DFT results

amorphous 3:1:1 indium-gallium-zinc oxide, In atom (bonded to 5 O; to 6 O without the defect; 3.64 Å from the defect) at an O vacancy holding one H (charge +1; as H on metal; the missing O was bonded to 2 In and 2 Zn; nearest metals Zn at 1.5 Å, In at 2.2 Å, In at 2.3 Å, Zn at 2.3 Å and Zn at 3.4 Å)
functional: r2SCAN
remark: not checked against measurements; a learned potential made the glass; without the cell's charged background, about 0.2 eV higher per unit of positive charge; with the core hole its sign may differ
initial-state indium 1s core-electron binding energy minus its mean value in the film without defects: 0.13 eV
initial-state In 1s core-level shift (CLS) from the same atom's binding energy in the pristine structure: 0.05 eV

amorphous In-Ga-Zn oxide (In:Ga:Zn = 5:1:6), In atom (bonded to 6 O; 3.03 Å from the defect) at an O vacancy with one H 2.7 Å away (charge -1; as H on metal; the missing O was bonded to 1 In, 1 Ga and 1 Zn; the metals nearest to the vacant site are Ga at 1.6 Å, Zn at 1.7 Å, In at 2.3 Å, Zn at 3.2 Å and Zn at 3.7 Å)
functional: r2SCAN
remark: not checked against measurements; a learned potential made the glass; it may ionize in a larger cell; metals trap two of the electrons, and in HSE06 such forms are almost never as stable as charge +1; without the cell's charged background, about 0.2 eV higher per unit of positive charge; with the core hole its sign may differ
initial-state indium 1s core-electron binding energy minus its mean value in the film without defects: -0.25 eV
initial-state In 1s core-level shift (CLS) from the same atom's binding energy in the pristine structure: 0.04 eV

amorphous form of In2O3, In atom (bonded to 5 O and 1 H; to 6 O without the defect; 2.40 Å from the defect) at interstitial H (charge -1; as H on metal; nearest metals In at 2.1 Å, In at 2.2 Å, In at 2.4 Å, In at 2.5 Å and In at 3.2 Å)
functional: r2SCAN
remark: not checked against measurements; a learned potential made the glass; usually not the lowest form at this charge; includes a lasting rearrangement of the glass; without the cell's charged background, about 0.2 eV higher per unit of positive charge; with the core hole its sign may differ
initial-state indium 1s core-electron binding energy minus its mean value in the film without defects: -0.19 eV
initial-state In 1s core-level shift (CLS) from the same atom's binding energy in the pristine structure: 0.13 eV

a-In-Zn-O (cation ratio In:Zn = 1:1), In atom (bonded to 5 O; to 6 O without the defect; 3.78 Å from the defect) at an O vacancy holding one H (charge -1; as H on metal; the missing O was bonded to 1 In and 2 Zn; nearest metals Zn at 1.8 Å, In at 2.4 Å, Zn at 2.4 Å, In at 3.4 Å and Zn at 3.7 Å)
functional: r2SCAN
remark: not checked against measurements; a learned potential made the glass; it may ionize in a larger cell; metals trap two of the electrons, and in HSE06 such forms are almost never as stable as charge +1; without the cell's charged background, about 0.2 eV higher per unit of positive charge; with the core hole its sign may differ
initial-state indium 1s core-electron binding energy minus its mean value in the film without defects: 0.05 eV
initial-state In 1s core-level shift (CLS) from the same atom's binding energy in the pristine structure: -0.15 eV

amorphous In-Zn oxide (In:Zn = 5:1), In atom (bonded to 5 O; 3.51 Å from the defect) at interstitial H (charge -1; as H on metal; nearest metals In at 1.8 Å, In at 1.9 Å, In at 3.0 Å, In at 3.5 Å and Zn at 3.6 Å)
functional: r2SCAN
remark: not checked against measurements; a learned potential made the glass; usually not the lowest form at this charge; without the cell's charged background, about 0.2 eV higher per unit of positive charge; with the core hole its sign may differ
initial-state indium 1s core-electron binding energy minus its mean value in the film without defects: -0.09 eV
initial-state In 1s core-level shift (CLS) from the same atom's binding energy in the pristine structure: -0.03 eV

a-In-Zn-O (cation ratio In:Zn = 2:1), In atom (bonded to 6 O; to 5 O without the defect; 2.92 Å from the defect) at interstitial H (charge +1; as a hydroxyl; nearest metals Zn at 2.3 Å, Zn at 2.4 Å, In at 2.7 Å, Zn at 2.9 Å and In at 2.9 Å)
functional: r2SCAN
remark: not checked against measurements; a learned potential made the glass; without the cell's charged background, about 0.2 eV higher per unit of positive charge; with the core hole its sign may differ
initial-state indium 1s core-electron binding energy minus its mean value in the film without defects: 0.21 eV
initial-state In 1s core-level shift (CLS) from the same atom's binding energy in the pristine structure: -0.10 eV

a-In-Ga-O (cation ratio In:Ga = 3:1), In atom (bonded to 6 O and 1 H; to 6 O without the defect; 2.15 Å from the defect) at interstitial H (charge -1; as H on metal; nearest metals In at 1.8 Å, In at 2.1 Å, In at 2.3 Å, In at 2.8 Å and In at 3.5 Å)
functional: r2SCAN
remark: not checked against measurements; a learned potential made the glass; usually not the lowest form at this charge; without the cell's charged background, about 0.2 eV higher per unit of positive charge; with the core hole its sign may differ
initial-state indium 1s core-electron binding energy minus its mean value in the film without defects: -0.14 eV
initial-state In 1s core-level shift (CLS) from the same atom's binding energy in the pristine structure: 0.08 eV

amorphous 1:1:4 indium-gallium-zinc oxide, In atom (bonded to 5 O; to 4 O without the defect; 3.18 Å from the defect) at an O vacancy holding one H (charge +1; as H on metal; the missing O was bonded to 1 In and 2 Zn; nearest metals Zn at 1.7 Å, Zn at 1.7 Å, Zn at 2.8 Å, In at 3.0 Å and In at 3.3 Å)
functional: r2SCAN
remark: not checked against measurements; a learned potential made the glass; includes a lasting rearrangement of the glass; without the cell's charged background, about 0.2 eV higher per unit of positive charge; with the core hole its sign may differ
initial-state indium 1s core-electron binding energy minus its mean value in the film without defects: -0.31 eV
initial-state In 1s core-level shift (CLS) from the same atom's binding energy in the pristine structure: -0.35 eV

amorphous 1:3:6 indium-gallium-zinc oxide, In atom (bonded to 5 O; 3.72 Å from the defect) at interstitial H (charge -1; as H on metal; nearest metals Zn at 1.6 Å, Zn at 1.8 Å, Ga at 2.5 Å, Zn at 3.1 Å and In at 3.2 Å)
functional: r2SCAN
remark: not checked against measurements; a learned potential made the glass; usually not the lowest form at this charge; without the cell's charged background, about 0.2 eV higher per unit of positive charge; with the core hole its sign may differ
initial-state indium 1s core-electron binding energy minus its mean value in the film without defects: -0.02 eV
initial-state In 1s core-level shift (CLS) from the same atom's binding energy in the pristine structure: 0.04 eV

amorphous In-Ga oxide (In:Ga = 1:5), In atom (bonded to 5 O; 2.59 Å from the defect) at an O vacancy holding one H (charge +1; as H on metal; the missing O was bonded to 1 In and 2 Ga; nearest metals Ga at 1.7 Å, Ga at 1.8 Å, In at 2.6 Å, Ga at 3.3 Å and In at 3.7 Å)
functional: r2SCAN
remark: not checked against measurements; a learned potential made the glass; without the cell's charged background, about 0.2 eV higher per unit of positive charge; with the core hole its sign may differ
initial-state indium 1s core-electron binding energy minus its mean value in the film without defects: 0.59 eV
initial-state In 1s core-level shift (CLS) from the same atom's binding energy in the pristine structure: 0.36 eV

amorphous In-Ga oxide (In:Ga = 1:2), In atom (with a share of the trapped electrons; neighbours O at 2.14, 2.15, 2.18 and 2.32 Å; nearest metal Ga at 2.68 Å; 4.67 Å from the defect) at an O vacancy holding one H (charge -1; as H on metal; the missing O was bonded to 3 Ga; nearest metals Ga at 2.0 Å, Ga at 2.0 Å, Ga at 2.6 Å, In at 3.2 Å and Ga at 3.3 Å)
functional: r2SCAN
remark: not checked against measurements; a learned potential made the glass; metals trap two of the electrons, and in HSE06 such forms are almost never as stable as charge +1; without the cell's charged background, about 0.2 eV higher per unit of positive charge; with the core hole its sign may differ
initial-state indium 1s core-electron binding energy minus its mean value in the film without defects: -0.17 eV
initial-state In 1s core-level shift (CLS) from the same atom's binding energy in the pristine structure: 0.10 eV

a-In-Ga-O (cation ratio In:Ga = 2:1), In atom (with a share of the trapped electrons; neighbours O at 2.12, 2.19, 2.20 and 2.27 Å; nearest metal In at 2.77 Å; 3.79 Å from the defect) at interstitial H (charge -1; as a hydroxyl; nearest metals In at 2.4 Å, In at 2.5 Å, In at 2.5 Å, In at 2.6 Å and Ga at 3.0 Å)
functional: r2SCAN
remark: not checked against measurements; a learned potential made the glass; metals trap two of the electrons, and in HSE06 such forms are almost never as stable as charge +1; includes a lasting rearrangement of the glass; without the cell's charged background, about 0.2 eV higher per unit of positive charge; with the core hole its sign may differ
initial-state indium 1s core-electron binding energy minus its mean value in the film without defects: 0.04 eV
initial-state In 1s core-level shift (CLS) from the same atom's binding energy in the pristine structure: 0.38 eV

amorphous In-Zn oxide (In:Zn = 1:2), In atom (bonded to 6 O; 2.70 Å from the defect) at interstitial H (charge -1; as a hydroxyl; nearest metals Zn at 2.4 Å, Zn at 2.4 Å, In at 2.6 Å, In at 2.7 Å and Zn at 2.7 Å)
functional: r2SCAN
remark: not checked against measurements; a learned potential made the glass; it may ionize in a larger cell; metals trap two of the electrons, and in HSE06 such forms are almost never as stable as charge +1; includes a lasting rearrangement of the glass; without the cell's charged background, about 0.2 eV higher per unit of positive charge; with the core hole its sign may differ
initial-state indium 1s core-electron binding energy minus its mean value in the film without defects: -0.52 eV
initial-state In 1s core-level shift (CLS) from the same atom's binding energy in the pristine structure: -0.32 eV

amorphous InGaZnO4 quenched at 270 K/ps, In atom (bonded to 6 O; 3.97 Å from the defect) at an O vacancy holding one H (charge -1; as H on metal; the missing O was bonded to 1 In, 1 Ga and 2 Zn; nearest metals Ga at 1.7 Å, Zn at 1.9 Å, In at 2.1 Å, Zn at 2.2 Å and Zn at 3.4 Å)
functional: r2SCAN
remark: not checked against measurements; a learned potential made the glass; metals trap two of the electrons, and in HSE06 such forms are almost never as stable as charge +1; without the cell's charged background, about 0.2 eV higher per unit of positive charge; with the core hole its sign may differ
initial-state indium 1s core-electron binding energy minus its mean value in the film without defects: 0.01 eV
initial-state In 1s core-level shift (CLS) from the same atom's binding energy in the pristine structure: -0.01 eV

amorphous 3:2:1 indium-gallium-zinc oxide, In atom (bonded to 6 O; 3.33 Å from the defect) at an O vacancy with one H 3.5 Å away (charge -1; as H on metal; the missing O was bonded to 1 Ga and 3 Zn; the metals nearest to the vacant site are Zn at 1.5 Å, Ga at 1.7 Å, Zn at 2.0 Å, In at 3.3 Å and Ga at 3.5 Å)
functional: r2SCAN
remark: not checked against measurements; a learned potential made the glass; metals trap two of the electrons, and in HSE06 such forms are almost never as stable as charge +1; without the cell's charged background, about 0.2 eV higher per unit of positive charge; with the core hole its sign may differ
initial-state indium 1s core-electron binding energy minus its mean value in the film without defects: 0.24 eV
initial-state In 1s core-level shift (CLS) from the same atom's binding energy in the pristine structure: 0.22 eV

amorphous 2:3:1 indium-gallium-zinc oxide, In atom (bonded to 5 O; to 6 O without the defect; 3.02 Å from the defect) at interstitial H (charge -1; as a hydroxyl; nearest metals Zn at 2.3 Å, Zn at 2.4 Å, In at 2.6 Å, Ga at 2.6 Å and Ga at 2.7 Å)
functional: r2SCAN
remark: not checked against measurements; a learned potential made the glass; metals trap two of the electrons, and in HSE06 such forms are almost never as stable as charge +1; includes a lasting rearrangement of the glass; without the cell's charged background, about 0.2 eV higher per unit of positive charge; with the core hole its sign may differ
initial-state indium 1s core-electron binding energy minus its mean value in the film without defects: -0.29 eV
initial-state In 1s core-level shift (CLS) from the same atom's binding energy in the pristine structure: -0.03 eV

amorphous In-Ga oxide (In:Ga = 1:1), In atom (bonded to 5 O; 3.75 Å from the defect) at an O vacancy holding two H (charge +2; as one H on metal and a hydroxyl; the missing O was bonded to 2 In and 1 Ga; nearest metals Ga at 1.8 Å, In at 2.3 Å, In at 2.9 Å, In at 3.7 Å and Ga at 3.7 Å)
functional: r2SCAN
remark: not checked against measurements; a learned potential made the glass; without the cell's charged background, about 0.2 eV higher per unit of positive charge; with the core hole its sign may differ
initial-state indium 1s core-electron binding energy minus its mean value in the film without defects: -0.08 eV
initial-state In 1s core-level shift (CLS) from the same atom's binding energy in the pristine structure: 0.03 eV

amorphous 10:1:1 indium-gallium-zinc oxide, In atom (bonded to 6 O; to 5 O without the defect; 2.69 Å from the defect) at interstitial H (charge -1; as a hydroxyl; nearest metals In at 2.5 Å, In at 2.6 Å, In at 2.7 Å, In at 2.7 Å and In at 3.0 Å)
functional: r2SCAN
remark: not checked against measurements; a learned potential made the glass; it may ionize in a larger cell; metals trap two of the electrons, and in HSE06 such forms are almost never as stable as charge +1; includes a lasting rearrangement of the glass; without the cell's charged background, about 0.2 eV higher per unit of positive charge; with the core hole its sign may differ
initial-state indium 1s core-electron binding energy minus its mean value in the film without defects: 0.02 eV
initial-state In 1s core-level shift (CLS) from the same atom's binding energy in the pristine structure: 0.18 eV

amorphous In-Ga-Zn oxide (In:Ga:Zn = 1:1:2), In atom (with a share of the trapped electrons; neighbours O at 2.11, 2.14, 2.29 and 2.30 Å; nearest metal Ga at 2.67 Å; 1.62 Å from the defect) at an O vacancy (charge 0; the missing O was bonded to 1 In, 1 Ga and 2 Zn; nearest metals Ga at 1.6 Å, In at 1.6 Å, Zn at 2.7 Å, Zn at 2.9 Å and Ga at 3.1 Å)
functional: r2SCAN
remark: not checked against measurements; a learned potential made the glass; with the core hole its sign may differ
initial-state indium 1s core-electron binding energy minus its mean value in the film without defects: 0.21 eV
initial-state In 1s core-level shift (CLS) from the same atom's binding energy in the pristine structure: 0.25 eV

amorphous 4:1:1 indium-gallium-zinc oxide, In atom (bonded to 6 O; 3.99 Å from the defect) at interstitial H (charge -1; as H on metal; nearest metals In at 1.8 Å, In at 3.1 Å, In at 3.4 Å, In at 3.5 Å and In at 3.5 Å)
functional: r2SCAN
remark: not checked against measurements; a learned potential made the glass; usually not the lowest form at this charge; without the cell's charged background, about 0.2 eV higher per unit of positive charge; with the core hole its sign may differ
initial-state indium 1s core-electron binding energy minus its mean value in the film without defects: 0.13 eV
initial-state In 1s core-level shift (CLS) from the same atom's binding energy in the pristine structure: -0.03 eV

amorphous 4:2:3 indium-gallium-zinc oxide, In atom (bonded to 5 O; 3.78 Å from the defect) at an O vacancy with one H 3.4 Å away (charge -1; as H on metal; the missing O was bonded to 1 In, 1 Ga and 2 Zn; the metals nearest to the vacant site are In at 1.4 Å, In at 2.1 Å, In at 2.1 Å, Zn at 3.0 Å and Ga at 3.4 Å)
functional: r2SCAN
remark: not checked against measurements; a learned potential made the glass; metals trap two of the electrons, and in HSE06 such forms are almost never as stable as charge +1; without the cell's charged background, about 0.2 eV higher per unit of positive charge; with the core hole its sign may differ
initial-state indium 1s core-electron binding energy minus its mean value in the film without defects: 0.01 eV
initial-state In 1s core-level shift (CLS) from the same atom's binding energy in the pristine structure: -0.08 eV

a-In-Zn-O (cation ratio In:Zn = 1:5), In atom (bonded to 4 O and 2 H; to 5 O without the defect; 1.83 Å from the defect) at an O vacancy holding two H (charge 0; as two H on metals; the missing O was bonded to 2 In and 2 Zn; nearest metals Zn at 2.1 Å, Zn at 2.1 Å, In at 2.2 Å, In at 2.8 Å and Zn at 3.2 Å)
functional: r2SCAN
remark: not checked against measurements; a learned potential made the glass; with the core hole its sign may differ
initial-state indium 1s core-electron binding energy minus its mean value in the film without defects: 0.09 eV
initial-state In 1s core-level shift (CLS) from the same atom's binding energy in the pristine structure: -0.29 eV

amorphous 2:1:3 indium-gallium-zinc oxide, In atom (bonded to 5 O; to 6 O without the defect; 2.50 Å from the defect) at an O vacancy (charge 0; the missing O was bonded to 2 In and 2 Zn; nearest metals Zn at 1.4 Å, In at 1.8 Å, Zn at 1.9 Å, In at 2.5 Å and In at 3.5 Å)
functional: r2SCAN
remark: not checked against measurements; a learned potential made the glass; with the core hole its sign may differ
initial-state indium 1s core-electron binding energy minus its mean value in the film without defects: 0.03 eV
initial-state In 1s core-level shift (CLS) from the same atom's binding energy in the pristine structure: 0.14 eV

amorphous 2:1:2 indium-gallium-zinc oxide, In atom (bonded to 5 O; 3.58 Å from the defect) at interstitial H (charge -1; as a hydroxyl; nearest metals Zn at 2.6 Å, Zn at 2.7 Å, In at 2.7 Å, Ga at 3.0 Å and Zn at 3.2 Å)
functional: r2SCAN
remark: not checked against measurements; a learned potential made the glass; it may ionize in a larger cell; metals trap two of the electrons, and in HSE06 such forms are almost never as stable as charge +1; includes a lasting rearrangement of the glass; without the cell's charged background, about 0.2 eV higher per unit of positive charge; with the core hole its sign may differ
initial-state indium 1s core-electron binding energy minus its mean value in the film without defects: 0.40 eV
initial-state In 1s core-level shift (CLS) from the same atom's binding energy in the pristine structure: 0.09 eV

amorphous 5:1:3 indium-gallium-zinc oxide, In atom (bonded to 5 O; 2.44 Å from the defect) at interstitial H (charge +1; as a hydroxyl; nearest metals Zn at 2.4 Å, Ga at 2.4 Å, In at 2.4 Å, In at 2.5 Å and Zn at 2.6 Å)
functional: r2SCAN
remark: not checked against measurements; a learned potential made the glass; without the cell's charged background, about 0.2 eV higher per unit of positive charge; with the core hole its sign may differ
initial-state indium 1s core-electron binding energy minus its mean value in the film without defects: 0.00 eV
initial-state In 1s core-level shift (CLS) from the same atom's binding energy in the pristine structure: -0.05 eV